Computed values

Crystal & Theory & Remark & Result \\
\hline
Te0.693Ge0.23Se0.077 glass & a learned potential & - & density (d) 5.233 g/cc; number density (ρN) 28.34 atoms/nm³; mean coordination number 2.589 \\
Sn0.39Zn0.25Al0.24Zr0.12O1.63 glass & r2SCAN with HSE06's shift & a learned potential made the glass & n at 633 nm 1.973 \\
amorphous As31Te69 & r2SCAN+D3 & a learned potential made the glass & E_form 0.111 eV atom⁻¹ \\
amorphous Si95N5 at 2.368 g/cm³ & r2SCAN+rVV10 & a learned potential made the glass & Young's modulus (Y) 118 GPa; mean coordination number 3.94; avg. bond length 2.311 Å; E_form 0.185 eV atom⁻¹; P 0.56 GPa \\